We ran DD-r²SCANH with spin-orbit coupling on cubic barium zirconium oxide and found that its excess of the least direct gap over the band gap by DD-r2SCANH is 0.23 eV. We ran DD-r²SCANH with spin-orbit coupling on ordered MgTe0.75S0.25 (No. 160) and found that its excess of the least direct gap over the band gap by DD-r2SCANH is 0.00 eV.